DFT results

compound	symmetry	case	method	remark	result	measured
cubic TiGa3	Pm-3m, No. 221	with the lattice vectors of ScGa3	r²SCAN	without LO-TO splitting	highest-frequency Γ mode without LO–TO splitting 203 cm^-1	-
Sn2S3Se	-	sheet	PBE	doubtful: the cells may differ in a second way, such as a distortion that only some of them made, so their differences needn't come from the stated change	E_vac − E_VBM 6.49 eV	-
orthorhombic CaTaNb2O6	Amm2, No. 38	-1.5% (100) biaxial strain	CHGNet 0.3.0 (machine-learned potential)	-	energy relative to the unstrained structure 6.984 meV per atom; direction-averaged in-plane stress σ_ip (positive for tension) -5.728 GPa	-
tetragonal aluminium orthophosphate (AlPO4)	I-4, No. 82	-2.25% (001) biaxial strain	HSE06@PBE	-	calculated band gap 7.78 eV	unstrained AlPO4 (phase not stated): optical gap 8.1 eV
monoclinic W3MnCo4P4	Pm, No. 6	-	PBEsol	-	a-axis lattice constant 5.793 Å; unit-cell edge length b 3.617 Å; lattice constant c 6.649 Å; density 11.51 g/cm^3; average nearest-neighbor distance ⟨d_NN⟩ 2.250 Å; angle between the a and c axes of the conventional cell 90.16 deg	-
trigonal In3GaTeSe3	P3m1, No. 156	-	PET-OMat-S+D3(BJ) (machine-learned potential)	-	wavenumber of the lowest-lying optical phonon at the Brillouin zone centre (negative if imaginary) 19.93 cm^-1	-
In4Se3S	-	sheet	PBE	-	m_e* 0.20 m_e	-
monoclinic Sc2GaAlN4	Cm, No. 8	-4.5% (001) biaxial strain	HSE06	-	calculated minimum direct band gap 2.882 eV	-
Sc4RuZnGa2	R-3m	-1.5% uniaxial strain along [0001]	PBE	-	mean density of states in a window of roughly ±0.2 eV centred on E_F 0.477 states/eV per atom	-
trigonal IrPtO4	P-3m1, No. 164	-	PBE+D3(BJ)	-	stiffness matrix element C33 42.43 GPa; stiffness matrix element C44 14.67 GPa	-
orthorhombic YTlBr4	Cmmm, No. 65	+1.5% [001] uniaxial strain	PBEsol	-	volume 37.8 Å³/atom	-
trigonal TaNbSSe3	P3m1, No. 156	-	PBE+D3(BJ)	-	volume 20.8 Å³/atom	-
Ga2S2Se	Imm2	-1.2% biaxial strain in the (100) plane	PBE	-	a-axis lattice constant 3.761 Å; unit-cell edge length b 11.49 Å; lattice constant c 5.431 Å; density 3.998 g/cm^3; average nearest-neighbor distance ⟨d_NN⟩ 2.357 Å; minimum first-shell distance around Ga 2.357 Å	-
Hf2Ni2Sn	P4/mbm	+2.25% uniaxial strain along [100]	MS2	-	calculated band gap 0.00 eV	-
monoclinic CaBaHfZrO6	Pm, No. 6	-	PBEsol	-	volume 13.9 Å³/atom	-
InGa2ScN4	P3m1	-0.5% uniaxial strain along [0001]	PBEsol	without LO-TO splitting	highest-frequency Γ mode without LO–TO splitting 680 cm^-1	-